Calculated properties

According to r2SCAN, C2KNa [Pnma, No. 62] has an effective mass of holes in the b direction of 1.2 m0, a m*h,a of 8.1 m0 and an effective hole mass along the crystallographic c axis of 8.8 m0.
According to r2SCAN, B4Nb3Ti3 [Amm2, No. 38] has a DOS at EF of 0.76 per eV per atom.
According to r²SCAN+rVV10, Cl5FIn2Zr [I4mm, No. 107] has an average electron effective mass of 1.80 m0.
At the r²SCAN+rVV10 level, Br2Cl5Cu2Tl3 [I4/mmm, No. 139] shows a formation enthalpy of -0.9 eV atom⁻¹.
According to r²SCAN+rVV10, C18H8Ag3N3O3 [C2/c] has an E_above_hull of 529 meV per atom, a cohesive energy of the solid of 5.22 eV atom⁻¹ and a ρ of 2.50 g/cc.
According to r²SCAN+rVV10, LaRbS4Si [Pnma, No. 62] has a calculated direct gap Eg^dir of 3.17 eV.
At the r2SCAN level, CaLaCuSeS2 [Cmcm] shows a NN Cu–S separation of 2.31 Å, a NN Cu–Se separation of 2.50 Å, a NN La–S separation of 2.87 Å and a NN Ca–S separation of 2.93 Å.
According to r²SCAN+rVV10, BaBi2CuPt [P21/m, No. 11] has a DOS at EF of 0.37 per eV per atom.
At the r²SCAN+rVV10 level, I4K3Tl [I4/mmm, No. 139] shows an effective hole mass parallel to the ab plane of 0.38 m0.
According to r2SCAN, Y2Ag7Al3 [P2/m] has a volume per atom of 19 Å³/atom.
According to r2SCAN, YFe3Ge2 [C2/m] has a magnetic moment on the yttrium atom of -0.07 μ_B.
According to r2SCAN, BaWN3 [P2] has a valence-band separation Ev1 − Ev2 of 0.27 eV.